Relaxed structures from a DFT study of interstitial Ni at the Ga core of the Lomer edge dislocation in GaAs (F-43m)

They can include metastable forms and reference structures, such as a clean host or a free molecule. Learned potentials proposed many of the starting structures, and made any amorphous part.

The defect in the dipole's cell (As280Ga280Ni, charge +2, net moment 0.2 μB), relaxed in r2SCAN:
561
Lattice="19.9079 -20.1493 -2.0116 19.9108 20.1493 1.9971 0 0 16.0337" pbc="T T T"
Ga 19.906 -18.007 -0.004
As 21.981 -16.555 -0.006
As 18.047 -16.504 -0.008
Ga 24.434 -12.283 -0.012
Ga 20.44 -12.245 -0.009
Ga 16.548 -12.135 -0.007
Ga 12.635 -11.972 -0.005
As 26.519 -10.896 -0.016
As 22.456 -10.813 -0.012
As 10.62 -10.665 -0.002
As 14.64 -10.669 -0.006
As 18.533 -10.746 -0.008
Ga 8.627 -6.671 0.002
Ga 12.599 -6.667 -0.004
Ga 16.503 -6.552 -0.007
Ga 20.38 -6.476 -0.011
Ga 24.389 -6.474 -0.014
Ga 28.473 -6.386 -0.016
Ga 32.578 -6.387 -0.017
As 10.613 -5.354 0.002
As 6.72 -5.223 0.005
As 14.503 -5.209 -0.003
As 18.366 -5.033 -0.011
As 22.33 -5.029 -0.012
As 26.365 -4.979 -0.014
As 34.685 -4.982 -0.016
As 30.526 -4.861 -0.016
Ga 9.376 -1.218 0.04
Ga 11.867 -1.19 0.026
Ga 5.399 -0.918 0.028
Ga 1.495 -0.757 0.001
Ga 15.717 -0.829 -0.019
Ga 19.717 -0.746 -0.012
Ga 23.747 -0.702 -0.012
Ga 37.301 -0.704 -0.015
Ga 27.831 -0.622 -0.013
Ga 33.223 -0.622 -0.015
Ni 9.707 1.262 0.949
As 10.863 3.088 1.891
As 19.519 -19.406 2.001
Ga 18.282 -15.091 1.998
Ga 22.241 -15.138 2.001
As 20.318 -13.665 1.998
As 24.332 -13.733 1.996
As 16.472 -13.509 1.999
Ga 18.535 -9.353 1.996
Ga 22.461 -9.367 1.992
Ga 26.507 -9.402 1.988
Ga 10.617 -9.325 2.002
Ga 14.632 -9.324 1.997
As 8.608 -8.009 2.007
As 12.627 -8.007 2.001
As 16.581 -7.921 1.996
As 20.478 -7.897 1.993
As 24.472 -7.935 1.99
As 28.515 -7.885 1.987
Ga 10.599 -4.027 2.005
Ga 6.826 -3.876 2.012
Ga 14.381 -3.844 1.994
Ga 18.172 -3.625 1.993
Ga 22.145 -3.599 1.992
Ga 26.232 -3.524 1.99
Ga 34.815 -3.527 1.989
Ga 30.525 -3.367 1.989
As 8.771 -2.51 2.016
As 12.417 -2.497 2.016
As 16.122 -2.209 1.995
As 20.062 -2.149 1.994
As 24.071 -2.119 1.993
As 36.972 -2.122 1.99
As 28.23 -2.025 1.991
As 32.819 -2.025 1.99
Ga 13.191 1.941 1.98
Ga 3.95 2.086 2.02
Ga 17.238 2.096 1.993
Ga 21.222 2.143 1.994
Ga 25.146 2.205 1.995
Ga 35.905 2.207 1.99
Ga 28.797 2.685 1.993
Ga 32.256 2.685 1.993
As 6.092 3.501 2.005
As 15.095 3.486 1.99
As 19.142 3.587 1.996
As 23.091 3.64 1.997
As 26.778 3.94 1.994
As 34.274 3.941 1.992
As 30.527 4.285 1.993
Ga 8.608 7.704 1.989
Ga 12.642 7.714 1.987
Ga 16.716 7.862 1.995
Ga 20.706 7.898 1.998
Ga 24.599 8.012 1.997
Ga 28.515 8.177 1.995
As 10.621 9.23 1.991
As 14.635 9.258 1.993
As 18.691 9.332 1.998
As 22.613 9.398 1.999
As 26.508 9.478 1.999
Ga 24.632 13.585 2
Ga 16.753 13.672 1.996
Ga 20.754 13.662 1.999
As 18.809 15.115 1.997
As 22.767 15.1 2.001
As 5.075 -2.257 2.052
Ga 7.752 1.767 2.106
Ga 19.93 -18.004 4.004
As 22.023 -16.562 4.004
As 18.061 -16.506 4.002
Ga 24.428 -12.279 3.999
Ga 20.437 -12.243 4.001
Ga 16.546 -12.134 4.002
Ga 12.634 -11.971 4.004
As 26.518 -10.899 3.988
As 22.452 -10.81 3.998
As 10.619 -10.663 4.007
As 14.639 -10.667 4.003
As 18.53 -10.744 4.001
Ga 8.626 -6.672 4.013
Ga 12.599 -6.665 4.003
Ga 16.501 -6.551 3.998
Ga 20.379 -6.476 3.997
Ga 24.388 -6.474 3.994
Ga 28.473 -6.386 3.991
Ga 32.577 -6.387 3.991
As 10.613 -5.354 4.01
As 6.72 -5.224 4.02
As 14.502 -5.207 3.999
As 18.366 -5.034 3.998
As 22.329 -5.03 3.996
As 26.364 -4.98 3.994
As 34.684 -4.982 3.993
As 30.525 -4.861 3.993
Ga 9.376 -1.219 4.009
Ga 11.819 -1.195 4.006
Ga 1.49 -0.755 4.016
Ga 15.697 -0.819 4
Ga 19.713 -0.745 3.998
Ga 23.745 -0.701 3.998
Ga 37.296 -0.703 3.996
Ga 27.829 -0.622 3.996
Ga 33.22 -0.622 3.995
As 13.516 0.531 3.987
As 3.617 0.683 4.024
As 17.581 0.691 3.999
As 21.606 0.744 3.999
As 25.635 0.818 3.999
As 35.412 0.82 3.995
As 29.283 1.349 3.997
As 31.768 1.348 3.997
Ga 10.63 4.575 3.985
Ga 6.382 4.917 4.029
Ga 14.853 4.908 3.999
Ga 18.897 5.006 4.001
Ga 22.861 5.054 4.001
Ga 26.686 5.31 3.999
Ga 34.371 5.312 3.996
Ga 30.529 5.583 3.998
As 8.588 6.173 3.979
As 12.655 6.183 3.978
As 16.809 6.411 4.002
As 20.824 6.478 4.004
As 24.673 6.637 4.002
As 28.521 6.845 4
As 32.536 6.846 3.997
Ga 10.618 10.737 3.995
Ga 14.64 10.748 3.997
Ga 18.681 10.776 4.002
Ga 22.606 10.79 4.004
Ga 26.512 10.822 4.003
As 16.672 12.213 4
As 20.662 12.243 4.004
As 24.56 12.22 4.006
As 12.629 12.264 3.997
Ga 18.984 16.543 4.003
Ga 22.931 16.493 4.014
As 21.063 17.992 4.005
Ga 5.448 -0.873 4.071
As 7.62 0.445 4.115
As 19.538 -19.404 6.008
Ga 18.286 -15.09 6.006
Ga 22.249 -15.136 6.007
As 20.322 -13.666 6.005
As 24.339 -13.735 6.002
As 16.474 -13.509 6.007
Ga 18.534 -9.351 6.004
Ga 22.46 -9.366 6.002
Ga 26.508 -9.404 5.994
Ga 10.618 -9.323 6.011
Ga 14.631 -9.322 6.006
As 8.609 -8.008 6.019
As 12.627 -8.003 6.009
As 16.58 -7.92 6.004
As 20.477 -7.897 6.002
As 24.472 -7.936 5.997
As 28.515 -7.885 5.994
Ga 10.606 -4.021 6.011
Ga 6.833 -3.861 6.023
Ga 14.381 -3.845 6.002
Ga 18.173 -3.624 6.002
Ga 22.146 -3.6 6.001
Ga 26.232 -3.525 5.999
Ga 34.816 -3.526 5.998
Ga 30.525 -3.367 5.997
As 8.781 -2.507 6.015
As 12.429 -2.494 6.003
As 16.122 -2.211 6.002
As 20.063 -2.149 6.002
As 24.071 -2.119 6.001
As 36.973 -2.122 6
As 28.23 -2.025 6
As 32.819 -2.025 5.999
Ga 8.145 1.916 6.044
Ga 13.069 1.898 5.997
Ga 4.022 2.095 6.021
Ga 17.194 2.095 6.001
Ga 21.205 2.144 6.003
Ga 25.139 2.206 6.003
Ga 35.913 2.208 5.999
Ga 28.795 2.686 6.002
Ga 32.259 2.686 6.001
As 10.61 3.067 5.994
As 6.212 3.466 6.019
As 15.005 3.46 6.002
As 19.111 3.582 6.005
As 23.079 3.639 6.006
As 26.775 3.94 6.004
As 34.279 3.94 6.001
As 30.527 4.284 6.002
Ga 8.606 7.696 5.991
Ga 12.632 7.7 5.987
Ga 16.713 7.863 6.004
Ga 20.704 7.9 6.007
Ga 24.598 8.013 6.007
Ga 28.514 8.178 6.004
As 10.618 9.225 5.994
As 14.628 9.251 5.996
As 18.689 9.333 6.008
As 22.612 9.399 6.009
As 26.507 9.479 6.008
Ga 24.632 13.585 6.012
Ga 16.751 13.672 6.005
Ga 20.752 13.66 6.012
As 18.807 15.114 6.008
As 22.763 15.095 6.021
As 5.075 -2.251 6.06
Ga 19.94 -18.002 8.01
As 22.034 -16.562 8.01
As 18.067 -16.507 8.009
Ga 24.431 -12.282 8.005
Ga 20.438 -12.243 8.009
Ga 16.546 -12.132 8.011
Ga 12.634 -11.97 8.013
As 26.514 -10.892 8
As 22.454 -10.811 8.006
As 10.62 -10.662 8.017
As 14.639 -10.665 8.012
As 18.531 -10.743 8.01
Ga 8.629 -6.665 8.021
Ga 12.6 -6.663 8.013
Ga 16.502 -6.551 8.007
Ga 20.38 -6.475 8.006
Ga 24.39 -6.476 8.003
Ga 28.473 -6.387 8
Ga 32.577 -6.387 7.998
As 10.617 -5.35 8.018
As 6.723 -5.219 8.028
As 14.506 -5.208 8.008
As 18.367 -5.034 8.006
As 22.331 -5.03 8.005
As 26.365 -4.98 8.002
As 34.685 -4.982 8.001
As 30.525 -4.861 8.001
Ga 9.393 -1.23 8.02
Ga 11.828 -1.23 8.016
Ga 5.528 -0.823 8.036
Ga 15.691 -0.821 8.004
Ga 1.518 -0.747 8.02
Ga 19.708 -0.744 8.006
Ga 23.743 -0.701 8.005
Ga 37.308 -0.701 8.003
Ga 27.829 -0.622 8.004
Ga 33.225 -0.622 8.003
As 7.733 0.522 8.031
As 13.494 0.523 8.006
As 3.657 0.693 8.024
As 17.57 0.693 8.006
As 21.601 0.745 8.007
As 25.633 0.819 8.007
As 35.42 0.82 8.003
As 29.285 1.348 8.006
As 31.77 1.348 8.005
Ga 10.615 4.627 7.987
Ga 6.394 4.918 8.017
Ga 14.835 4.906 8.002
Ga 18.89 5.007 8.008
Ga 22.857 5.055 8.01
Ga 26.685 5.311 8.008
Ga 34.372 5.312 8.005
Ga 30.529 5.583 8.006
As 8.581 6.202 8.002
As 12.652 6.2 7.994
As 16.799 6.406 8.006
As 20.82 6.477 8.012
As 24.671 6.637 8.011
As 28.521 6.846 8.009
As 32.537 6.847 8.006
Ga 10.617 10.735 8.001
Ga 14.636 10.745 8.002
Ga 18.68 10.776 8.012
Ga 22.607 10.79 8.014
Ga 26.512 10.823 8.013
As 16.67 12.211 8.007
As 20.662 12.243 8.016
As 24.561 12.22 8.017
As 12.627 12.263 8.004
Ga 18.987 16.545 8.012
Ga 22.939 16.5 8.03
As 21.066 17.992 8.017
As 19.542 -19.403 10.014
Ga 18.289 -15.091 10.013
Ga 22.253 -15.138 10.012
As 20.325 -13.668 10.013
As 24.343 -13.737 10.01
As 16.476 -13.51 10.015
Ga 22.461 -9.367 10.01
Ga 26.508 -9.402 10.006
Ga 10.619 -9.32 10.021
Ga 14.631 -9.32 10.016
Ga 18.532 -9.349 10.014
As 8.611 -8.003 10.027
As 12.627 -7.999 10.021
As 16.578 -7.916 10.016
As 20.478 -7.898 10.01
As 24.472 -7.935 10.008
As 28.515 -7.883 10.004
Ga 10.609 -4.021 10.022
Ga 6.838 -3.856 10.031
Ga 14.388 -3.854 10.015
Ga 18.174 -3.625 10.009
Ga 22.146 -3.6 10.009
Ga 26.232 -3.525 10.007
Ga 34.82 -3.526 10.006
Ga 30.527 -3.367 10.006
As 8.786 -2.505 10.027
As 12.439 -2.506 10.022
As 5.107 -2.216 10.036
As 16.123 -2.212 10.008
As 20.063 -2.148 10.01
As 24.071 -2.119 10.009
As 36.98 -2.12 10.007
As 28.231 -2.025 10.008
As 32.823 -2.025 10.006
Ga 8.185 1.924 10.01
Ga 13.057 1.913 10.001
Ga 4.044 2.104 10.02
Ga 17.189 2.096 10.008
Ga 21.203 2.144 10.01
Ga 25.139 2.206 10.011
Ga 35.918 2.208 10.006
Ga 28.797 2.685 10.01
Ga 32.261 2.686 10.009
As 10.621 3.101 9.993
As 6.235 3.469 10.015
As 15.002 3.463 10.007
As 19.109 3.582 10.012
As 23.078 3.639 10.013
As 26.775 3.938 10.011
As 34.282 3.94 10.008
As 30.529 4.284 10.01
Ga 8.603 7.715 10.006
Ga 12.635 7.712 9.998
Ga 16.711 7.861 10.009
Ga 20.705 7.9 10.016
Ga 24.599 8.013 10.015
Ga 28.515 8.179 10.013
As 10.619 9.234 10.007
As 14.631 9.257 10.006
As 18.688 9.33 10.014
As 22.613 9.4 10.019
As 26.509 9.48 10.018
Ga 24.637 13.588 10.022
Ga 16.754 13.674 10.011
Ga 20.756 13.664 10.022
As 18.81 15.116 10.015
As 22.768 15.099 10.031
Ga 19.938 -18.004 12.018
As 22.036 -16.564 12.018
As 18.067 -16.507 12.017
Ga 24.434 -12.283 12.013
Ga 20.44 -12.243 12.016
Ga 16.548 -12.134 12.018
Ga 12.636 -11.971 12.02
As 26.52 -10.896 12.012
As 22.456 -10.812 12.014
As 10.621 -10.664 12.023
As 14.64 -10.667 12.019
As 18.532 -10.744 12.017
Ga 8.63 -6.663 12.032
Ga 12.599 -6.66 12.025
Ga 16.499 -6.549 12.022
Ga 20.38 -6.477 12.014
Ga 24.389 -6.474 12.012
Ga 28.474 -6.386 12.009
Ga 32.579 -6.386 12.007
As 10.616 -5.342 12.034
As 6.733 -5.203 12.045
As 14.502 -5.202 12.029
As 18.367 -5.035 12.013
As 22.33 -5.03 12.013
As 26.365 -4.98 12.011
As 34.687 -4.981 12.009
As 30.526 -4.861 12.01
Ga 9.406 -1.209 12.015
Ga 11.837 -1.218 12.018
Ga 5.538 -0.809 12.027
Ga 15.697 -0.821 12.008
Ga 1.521 -0.746 12.026
Ga 19.711 -0.745 12.013
Ga 23.744 -0.701 12.013
Ga 37.31 -0.701 12.011
Ga 27.83 -0.622 12.012
Ga 33.226 -0.622 12.011
As 7.746 0.539 12.009
As 13.505 0.529 12.004
As 3.661 0.697 12.024
As 17.575 0.694 12.012
As 21.603 0.745 12.014
As 25.635 0.819 12.015
As 35.423 0.821 12.01
As 29.286 1.348 12.014
As 31.772 1.348 12.013
Ga 10.627 4.637 11.988
Ga 6.403 4.919 12.012
Ga 14.839 4.91 12.008
Ga 18.892 5.006 12.015
Ga 22.859 5.054 12.017
Ga 26.686 5.31 12.016
Ga 34.374 5.312 12.012
Ga 30.531 5.582 12.014
As 8.587 6.207 12.011
As 12.66 6.21 12.005
As 16.803 6.408 12.014
As 20.822 6.476 12.019
As 24.672 6.636 12.018
As 28.522 6.845 12.016
As 32.538 6.845 12.013
Ga 10.618 10.74 12.012
Ga 14.643 10.755 12.007
Ga 18.683 10.776 12.017
Ga 22.613 10.795 12.024
Ga 26.516 10.826 12.022
As 16.676 12.216 12.014
As 20.664 12.242 12.022
As 24.568 12.227 12.029
As 12.629 12.266 12.014
Ga 18.996 16.547 12.019
Ga 22.964 16.522 12.027
As 21.078 17.998 12.02
As 19.527 -19.404 14.022
Ga 18.287 -15.091 14.021
Ga 22.25 -15.139 14.02
As 20.324 -13.666 14.019
As 24.348 -13.74 14.017
As 16.475 -13.51 14.022
Ga 18.535 -9.353 14.021
Ga 22.462 -9.367 14.018
Ga 26.508 -9.402 14.014
Ga 10.618 -9.324 14.027
Ga 14.632 -9.324 14.023
As 8.61 -8.009 14.032
As 12.628 -8.005 14.026
As 16.581 -7.921 14.023
As 20.478 -7.898 14.019
As 24.472 -7.935 14.016
As 28.516 -7.884 14.013
Ga 10.615 -4.015 14.04
Ga 14.381 -3.839 14.035
Ga 18.176 -3.628 14.015
Ga 22.147 -3.6 14.017
Ga 26.233 -3.525 14.015
Ga 34.819 -3.527 14.014
Ga 30.527 -3.367 14.014
As 8.806 -2.47 14.04
As 12.425 -2.476 14.044
As 5.093 -2.232 14.014
As 16.128 -2.212 14.012
As 20.064 -2.149 14.017
As 24.072 -2.119 14.017
As 36.978 -2.121 14.014
As 28.231 -2.025 14.016
As 32.822 -2.025 14.014
Ga 13.084 1.908 14.004
Ga 8.204 1.956 13.974
Ga 4.041 2.097 14.023
Ga 17.201 2.094 14.015
Ga 21.208 2.143 14.019
Ga 25.142 2.206 14.02
Ga 35.918 2.208 14.014
Ga 28.798 2.685 14.018
Ga 32.262 2.685 14.017
As 10.644 3.103 14
As 6.235 3.47 14.019
As 15.017 3.467 14.014
As 19.116 3.583 14.02
As 23.082 3.639 14.021
As 26.777 3.939 14.019
As 34.282 3.94 14.017
As 30.53 4.283 14.018
Ga 8.61 7.706 14.022
Ga 12.653 7.734 13.998
Ga 16.719 7.865 14.014
Ga 20.708 7.899 14.021
Ga 24.601 8.012 14.022
Ga 28.516 8.177 14.02
As 10.623 9.235 14.016
As 14.644 9.269 14.009
As 18.694 9.334 14.021
As 22.615 9.398 14.024
As 26.51 9.479 14.024
Ga 24.646 13.597 14.035
Ga 16.755 13.673 14.02
Ga 20.759 13.665 14.024
As 18.813 15.116 14.022
As 22.773 15.103 14.023
Ga 6.852 -3.84 14.056
As 7.649 0.527 15.944
As 13.548 0.54 16.016
As 3.63 0.7 16.034
As 17.588 0.693 16.021
As 21.609 0.744 16.023
As 25.637 0.818 16.023
As 35.416 0.82 16.018
As 29.285 1.348 16.022
As 31.77 1.348 16.021
Ga 10.705 4.659 15.976
Ga 6.41 4.915 16.013
Ga 14.867 4.915 16.013
Ga 18.904 5.006 16.023
Ga 22.864 5.054 16.026
Ga 26.688 5.31 16.024
Ga 34.374 5.311 16.021
Ga 30.531 5.582 16.022
As 8.61 6.186 16.027
As 12.699 6.238 15.997
As 16.82 6.416 16.019
As 20.829 6.478 16.026
As 24.675 6.637 16.026
As 28.523 6.845 16.024
As 32.539 6.846 16.021
Ga 10.62 10.739 16.021
Ga 14.641 10.75 16.021
Ga 18.682 10.776 16.026
Ga 22.607 10.789 16.028
Ga 26.513 10.822 16.028
As 16.674 12.214 16.025
As 20.664 12.244 16.027
As 24.562 12.219 16.03
As 12.63 12.265 16.023
Ga 18.991 16.544 16.026
Ga 22.948 16.504 16.028
As 21.074 17.995 16.025
